According to r2SCAN+D3(BJ), a sheet of monoclinic ordered GaSe0.5S0.5 [Pm, #6] (2 layers) has an ionisation energy of 5.91 eV.
According to r2SCAN+D3(BJ), a sheet of monoclinic TlAu3O6 [C2/m, #12] (1 layer) has an ionisation energy of 6.81 eV.
At the HISS level, the (100) face of perovskite LaYO3 (9.1 Å film) shows an ionisation energy of 6.59 eV.
According to r²SCAN, the (010) face of monoclinic Rb4Hg2O [C2/m, #12] (8.5 Å film) (remark: doubtful: the cells may differ in a second way, such as a distortion that only some of them made, so their differences needn't come from the stated change) has an ionisation energy of 1.86 eV.
According to SCAN+rVV10, the (010) face of orthorhombic ordered PbSe0.6Te0.4 [Immm, #71] (12.5 Å film) has an ionisation energy of 4.56 eV.
At the HSE level, the (100) face of beta-KBH4 (9.3 Å film) shows an ionisation energy of 7.40 eV.
According to HISS+SOC, the (010) face of monoclinic BiAlTe3 [P21/m, #11] (12.4 Å film) has an ionisation energy of 5.72 eV.
According to GGA-PBEsol, the (11-20) face of rhombohedral La2CoSi [R3m, #160] (8.1 Å film) has an ionisation energy of 2.56 eV.
In experiments on SiC (phase not stated), the ionisation energy is 6.46 eV (p-type; sum of electron affinity and band gap). According to WC, the (010) face of monoclinic SiC [Cm, #8] (5.9 Å film) has an ionisation energy of 4.81 eV.
At the HISS+SOC level, a sheet of monoclinic HgPH3 [P21/m, #11] (1 layer) shows an ionisation energy of 5.92 eV.
At the r²SCAN level, the (010) face of monoclinic CeCoC2 [Cc, #9] (5.2 Å film) shows an ionisation energy of 3.18 eV.
At the GGA-PBEsol level, the (11-20) face of trigonal ScTlGeCl6 [P312, #149] (10.0 Å film) shows an ionisation energy of 6.59 eV.
At the GGA-PBEsol level, a (110) film of Pb3S2I2 (about 12 Å thick (on the ordered crystal's own axes), with Ge for the outermost Pb) shows an ionisation energy of 5.67 eV.
At the rVV10 level, a sheet of triclinic H3CdSI3 [P1, #1] (2 layers) (remark: doubtful) shows an ionisation energy of 5.33 eV.
According to r2SCAN+D3(BJ), the (100) face of ScAlO3 perovskite (5.2 Å film) has an ionisation energy of 6.19 eV.
At the r2SCAN+D4 level, the (010) surface of Zn3Se2Te [Cc] (6.1 Å film) shows an ionisation energy of 5.81 eV.